{"compound": "spinel zinc gallium oxide", "system": "Rh_Zn center, 12.5% Rh", "method": "r2SCAN", "computed widest DOS gap near the Fermi level EF [eV]": 1.671, "computed gap between the highest occupied and lowest unoccupied levels [eV]": 1.671}
{"compound": "Pt3Pd2Zn4", "space_group": "P-3m1", "system": "(10-11) surface, 10.1 Å film", "method": "LDA", "remark": "doubtful: it includes the strain energy of another functional's geometry", "surface energy γ [J/m^2]": 1.81}
{"compound": "monoclinic Pt₃Mo₈W", "space_group": "P2/m", "system": "Pt_Mo⁰ center (site 4 of 5), 24-atom cell", "method": "PBEsol", "electronic density of states near the Fermi level (within about 0.4 eV) [states/eV per atom]": 0.798}
{"compound": "monoclinic ZnY₆Se₅", "space_group": "C2/m", "system": "Zn_Se⁰ center (site 3 of 3), 36-atom cell, from the pure elements", "method": "HSE06", "remark": "doubtful: it includes the strain energy of another functional's geometry", "defect formation enthalpy ΔHf [eV]": 3.60}
{"compound": "tetragonal Ni₆Sb", "space_group": "P4/mmm", "system": "Co_Ni center (site 2 of 3), 1 in 24", "method": "r2SCAN", "substitutional energy [eV]": -0.09}
{"compound": "trigonal IrLiCs₂Br₆ (112̄0) surface", "space_group": "P3̄m1", "system": "7.4 Å film", "method": "PBEsol", "CBM depth below vacuum [eV]": 3.30}
{"compound": "tetragonal InLa₂Ca", "space_group": "P4/mmm", "system": "V_Ca⁰ center, 32-atom cell", "method": "r2SCAN", "electronic density of states near the Fermi level (within about 0.4 eV) [states/eV per atom]": 1.002}
{"compound": "palmierite-type strontium orthovanadate", "system": "Sc_Sr center (6-fold site), 1 in 12", "method": "optPBE-vdW", "remark": "doubtful: it includes the strain energy of another functional's geometry", "substitutional energy [eV]": 1.79}
{"compound": "Si4CGe3", "space_group": "I-42m", "system": "(100) surface, 13.1 Å film", "method": "HSE12s+SOC", "ionization potential (IP) [eV]": 5.04}
{"compound": "trigonal Al₄MgSr", "space_group": "P3̄m1", "system": "Ag_Mg center, 1 in 9", "method": "r2SCAN+rVV10", "substitutional energy [eV]": 0.59}
{"compound": "orthorhombic CoIr₆Ru₅ (001) surface", "space_group": "Immm", "system": "5.7 Å film", "method": "r2SCAN", "remark": "doubtful", "net magnetization [Bohr magnetons per atom]": 0.30}
{"compound": "trigonal SnVS₂Se₂", "space_group": "P3̄m1", "system": "In_Sn center, 1 in 4", "method": "mBEEF", "electronic density of states near the Fermi level (within about 0.4 eV) [states/eV per atom]": 0.451, "spin polarization near EF [%]": 53.09, "M_tot per cell [μB]": 3.393, "maximum site-projected spin moment [μB]": 1.555}